compound, space group, functional, result, measured
La2GaP, No. 63, HSE06, mass density 5.51 g/cc; formation energy with respect to competing phases 10 meV per atom, -
ZnSc3N2, No. 194, r²SCAN, mass density 4.42 g/cc; formation energy with respect to competing phases 97 meV per atom; cohesive energy 5.35 eV per atom; N(E_F) 0.50 per eV per atom, -
Mg4Se3S, No. 160, r²SCAN+rVV10, mass density 3.03 g/cc; formation energy with respect to competing phases 39 meV per atom; cohesive energy 3.80 eV per atom, -
Ti3Pd4, No. 139, r²SCAN, mass density 8.70 g/cc; formation energy with respect to competing phases 22 meV per atom; cohesive energy 4.93 eV per atom; N(E_F) 0.86 per eV per atom, -
PaRu2Ga, P4/mmm, r²SCAN, mass density 12.58 g/cc; formation energy with respect to competing phases -70 meV per atom; cohesive energy 6.09 eV per atom; N(E_F) 0.22 per eV per atom, -
CaHfGeO5, C2/c, r²SCAN, mass density 5.81 g/cc; formation energy with respect to competing phases 0 meV per atom; cohesive energy 6.33 eV per atom, -
TiWCu, No. 129, LDA, mass density 11.75 g/cc; formation energy with respect to competing phases -9 meV per atom; N(E_F) 0.53 per eV per atom, -
Ca3SnSe4, No. 166, r²SCAN+rVV10, mass density 4.38 g/cc; formation energy with respect to competing phases 36 meV per atom; cohesive energy 4.45 eV per atom, -
Ti4TaC4, I4/m, r²SCAN, mass density 6.78 g/cc; formation energy with respect to competing phases 55 meV per atom; cohesive energy 7.25 eV per atom; N(E_F) 0.43 per eV per atom, -
KEr4Ge4, No. 62, r²SCAN, mass density 7.74 g/cc; formation energy with respect to competing phases 178 meV per atom; N(E_F) 0.45 per eV per atom, -
YPd5Al2, No. 139, r²SCAN+rVV10, mass density 9.02 g/cc; formation energy with respect to competing phases -38 meV per atom; cohesive energy 5.21 eV per atom; N(E_F) 0.23 per eV per atom, -
Nb3SiTe6, Pnma, r²SCAN+rVV10, mass density 6.81 g/cc; formation energy with respect to competing phases -2 meV per atom; cohesive energy 4.58 eV per atom; N(E_F) 0.35 per eV per atom, "density = 6.991 g/cm³ (orthorhombic, single crystal, calculated from X-ray cell)"
AgGaTeS, No. 24, r²SCAN, mass density 5.44 g/cc; formation energy with respect to competing phases 36 meV per atom; cohesive energy 3.18 eV per atom, -
Ti8C2N3, No. 12, r²SCAN, mass density 4.86 g/cc; N(E_F) 0.476 per eV per atom, -
K3LiAu8, No. 160, r²SCAN, mass density 10.89 g/cc; formation energy with respect to competing phases 41 meV per atom; cohesive energy 2.94 eV per atom; N(E_F) 0.27 per eV per atom, -
Ba2S3, No. 109, r²SCAN, mass density 4.22 g/cc; formation energy with respect to competing phases 49 meV per atom; cohesive energy 4.51 eV per atom, "density = 4.13 g/cm³ (single crystal, X-ray density, X-ray diffraction)"
MgAg2Au3, No. 65, r²SCAN, mass density 13.27 g/cc; formation energy with respect to competing phases 14 meV per atom; cohesive energy 3.22 eV per atom; N(E_F) 0.28 per eV per atom, -
PuFeAl, No. 189, r²SCAN, mass density 9.86 g/cc; formation energy with respect to competing phases 112 meV per atom; cohesive energy 4.01 eV per atom; N(E_F) 1.09 per eV per atom, -
Ba(ClO4)2 (barium perchlorate), No. 70, r²SCAN, mass density 3.64 g/cc; formation energy with respect to competing phases 81 meV per atom; cohesive energy 3.23 eV per atom, Ba(ClO4)2 (hexagonal): density = 3.681 g/cm³ (298 K)
Cd3GaO4, No. 121, r²SCAN, mass density 6.47 g/cc; formation energy with respect to competing phases 62 meV per atom; cohesive energy 3.53 eV per atom; N(E_F) 0.11 per eV per atom, -
CaMn2O4, No. 60, r²SCAN+U, mass density 4.12 g/cc, "CaMn2O4 (marokite, Pbcm): density = 4.63 g/cm³ (calculated from X-ray cell)"
1T-germanium ditelluride, No. 164, r²SCAN+rVV10, mass density 6.39 g/cc; formation energy with respect to competing phases 128 meV per atom; cohesive energy 2.92 eV per atom; N(E_F) 0.61 per eV per atom, -
PbSb2Te4, No. 166, vdW-DF-cx, mass density 7.04 g/cc; formation energy with respect to competing phases 6 meV per atom, -
Cu3Cr3Te8, No. 166, r²SCAN, mass density 6.53 g/cc; formation energy with respect to competing phases 35 meV per atom; cohesive energy 3.16 eV per atom; N(E_F) 0.42 per eV per atom, -